Calculations on the (100) facet of InAl2As3 (space group I-4m2) (slab thickness = 6.1 Å) with LDA yield a CBM depth below vacuum of 5.14 eV.
Calculations on a 2D sheet of ordered Sn0.5Ge0.5Sb2Te4 with LDA (remark: doubtful) yield a CBM depth below vacuum of 4.48 eV.
Calculations on the (001) facet of monoclinic GaAlO3 (space group C2/m) (slab thickness = 5.5 Å) with HSE06@PBE yield a CBM depth below vacuum of 4.45 eV.
Calculations on the (100) surface of GeSiN2O (space group P21) (14.4 Å film) with PBE0@PBE yield a CBM depth below vacuum of 2.98 eV.
With r2SCAN, we obtain for a (11-20)-cut slab of InGaNAs (thickness ≈ 7 Å, indices referred to the ordered cell, Sb substituted for the outermost As) a CBM depth below vacuum of 4.40 eV.
With HSEsol, we obtain for the (001) surface of SnGe5 (space group C2/m) (10.7 Å film, hydrogen-capped) a CBM depth below vacuum of 3.92 eV.
With HSE06@PBE, we obtain for a 2D sheet of Janus SnSSe (space group P3m1) (1-layer slab) (remark: doubtful) a CBM depth below vacuum of 5.18 eV.
With PBE, we obtain for a (001)-cut slab of LuN (around 10 Å in thickness) a CBM depth below vacuum of 2.97 eV.